Compound	Space group	Case	Method	Remark	Fermi velocity averaged over the Fermi surface [×10⁵ m/s]
monoclinic Co2PdTa4Se12	C2/m	relaxed using the r2SCAN functional, b the shortest axis and c the longest	HSE	without dispersion, so weakly bound layers or chains may lie too far apart; its Fermi surface is small, so slight doping could change this greatly; this method found a gap on its coarse mesh, which may be false	5.82